Simulation summary

Within rev-vdW-DF2, HfSi3O8 [P2/m] is found to have an average electron effective mass of 0.79 m_0.
Ge2SbBiTe5 [P3m1] was studied in rSCAN (remark: doubtful: it includes the strain energy of another functional's geometry), where its E_f equals -0.10 eV per atom.
Within DFT (PBEsol), ScInN2 [I41/amd] is found to have a calculated direct gap E_g,dir of 1.744 eV.
RuCoAl2 [P4/mmm] (biaxially strained by -1.6% in the (001) plane) was studied in SevenNet-l3i5 (machine-learned potential), where its V/N equals 12.5 Å3/atom.
ilmenite MgSnO3 (biaxially strained by -1.5% in the (0001) plane) was studied in DFT (PBEsol), where its calculated band-gap energy equals 2.87 eV. Measurements on MgSnO3 (phase not stated) find an optical gap of 3.38 eV (film, direct allowed, spray-deposited from 1:1 Mg:Sn solution, annealed at 500 C, Tauc plot).
Within HSE06@PBE, NaCl [P63/mmc] is found to have a calculated band-gap energy of 6.10 eV. Experiment gives NaCl (NaCl structure, Fm-3m) a band gap of 8.6 eV.
RuNi [P4/mmm] (ε_[100] = +3%, uniaxial) was studied in DFT (r2SCAN), where its calculated band-gap energy equals 0.00 eV.
Within DFT-LDA, an isolated sheet of MnOBr is found to have a DOS within ~0.2 eV of E_F of 0.388 states/eV per atom, a spin polarization near E_F of 92.38 % and a largest single-site spin moment (m_max) of 3.608 μB.
Within PET-OMat-S (machine-learned potential), GaY2H9 [P-3m1] is found to have an E_f of -0.06 eV per atom.
Within DFT (PBEsol), Ga-I (biaxially strained by -1.2% in the (001) plane) is found to have a cell length a of 4.444 Å, a b-axis length of 7.555 Å, a unit-cell edge length c of 4.553 Å, a density of 6.059 g/cm3, a ⟨d_NN⟩ of 2.477 Å and a min. Ga–1NN distance of 2.477 Å. Experimentally, Ga (A11, Cmce) has a = 4.52 Å (293 K, on the paper's own axes). Experimentally, unstrained Ga (face-centred orthorhombic, Cmce) has a density of 5.91 g/cm³ (293 K).
SnHfSiO6 [P2] (-1.5% uniaxial strain along [010]) was studied in PET-OMAD-S (machine-learned potential), where its elastic strain energy equals 0.509 meV per atom and its longitudinal stress in uniaxial tension (+) or compression (−) equals -0.542 GPa.
A sheet of NbTe2 was studied in DFT (r2SCAN), where its work function equals 5.13 eV.
8H-ZnS [P63mc] (-1% uniaxial strain along [0001]) was studied in SevenNet-l3i5 (machine-learned potential), where its elastic strain energy equals 0.665 meV per atom and its longitudinal stress in uniaxial tension (+) or compression (−) equals -1.049 GPa.
Pb2FeTaO6 [P4/mmm] (biaxially strained by -1% in the (100) plane) was studied in MACE-MPA-0 (machine-learned potential), where its elastic strain energy equals 2.545 meV per atom and its mean biaxial stress (tension positive) equals -3.123 GPa.
B2 AuY [Pm-3m] was studied in MACE-MPA-0 (machine-learned potential), where its polycrystalline shear modulus in the Voigt-Reuss-Hill approximation equals 32.96 GPa, its E_Hill equals 87.29 GPa, its elastic stiffness constant C11 equals 126.5 GPa, its elastic stiffness constant C12 equals 60.77 GPa, its elastic stiffness constant C44 equals 33.04 GPa and its Poisson's ratio from the Hill-averaged bulk and shear moduli equals 0.324.
Within SevenNet-l3i5 (machine-learned potential), SiGe [Imm2] is found to have a V/N of 21.9 Å3/atom.
WRe3Se5Te3 [P3m1] was studied in rVV10, where its density equals 9.022 g/cm3, its ⟨d_NN⟩ equals 2.626 Å, its cell length a equals 3.494 Å, its unit-cell edge length c equals 26.46 Å and its ⟨d_NN⟩ (Re site, 6-fold coordination) equals 2.619 Å.
Within DFT (PBE), Ti3NbB4 [Pm] is found to have a cell length a of 4.614 Å, a b-axis length of 3.071 Å, a unit-cell edge length c of 6.138 Å, a density of 5.342 g/cm3, a ⟨d_NN⟩ of 2.093 Å and a ∠(a, c) of the conventional cell of 90.08 degrees.
Within DFT (r2SCAN), As2GaAlN4 [P3m1] is found to have a calculated band-gap energy of 0.24 eV.
rock-salt CsBr [Fm-3m] was studied in SCAN, where its V/N equals 48.3 Å3/atom.
Within RPBE, an isolated sheet of ScGe2SbS5 is found to have an average electron effective mass of 1.24 m_0.
Hg3Al2S6 [R3] was studied in DFT (PBEsol), where its V/N equals 24.0 Å3/atom.
Within DFT (PBEsol), In3BN4 [P3m1] is found to have a lowest q = 0 optical phonon frequency ν_opt (minus sign if imaginary) of -281.6 1/cm.
Al2TaNbO8 [Cm] was studied in WC, where its lowest q = 0 optical phonon frequency ν_opt (minus sign if imaginary) equals 106.8 1/cm.